Simulation summary

According to r²SCAN+rVV10, Ag2Br3 [C2/m] has a resistivity times mean free path along worst axis of 365 ×10⁻¹⁶ Ω m² and a spin polarisation of current of -15 %.